[r²SCAN] HfTaNbN3 (space group P3m1), neutral Hf vacancy (site 1 of 2), 48-atom cell: electronic density of states near the Fermi level (within about 0.4 eV) = 0.237 states/eV per atom
[HSE] Ag3 Ca4 Ge1 (space group #166), neutral boron interstitial, 32 atoms per supercell: electronic density of states near the Fermi level (within about 0.4 eV) = 0.379 states/eV per atom
[GGA-PBEsol] Sn2 Ta1 (space group #181), (0001)-oriented surface, 12.3 Å slab: electronic density of states near the Fermi level (within about 0.2 eV) = 0.907 states/eV per atom
[rev-vdW-DF2] HfRuCoAl (space group F-43m), Zn substituting for Al, 1 in 8: electronic density of states near the Fermi level (within about 0.4 eV) = 0.373 states/eV per atom
[r²SCAN] infinite-layer CaCuO2, tellurium-for-calcium substitution, 1/8 substitution: a-axis lattice constant = 3.888 Å, lattice parameter c = 3.169 Å, average distance from the dopant site to its 8 nearest neighbors = 2.430 Å, atomic volume change ΔΩ/Ω0 = 2.291 %
[PET-OMat-S (machine-learned potential)] Ag4 Cu1 In1 (space group #156), neutral vacancy on the silver sublattice (site 4 of 4), 24-atom simulation cell, with respect to the elemental phases: formation energy = 0.87 eV
[r²SCAN] Co1 Si1 Ti1 (space group #189), cadmium-for-titanium substitution, 1/9 substitution (remark: doubtful: the average over energy may be far from the value at the Fermi level itself, and can even change the other way): electronic density of states near the Fermi level (within about 0.4 eV) = 0.645 states/eV per atom
[HSE] Ir1 La1 Sb1 (space group #189): theoretical E_gap = 0.00 eV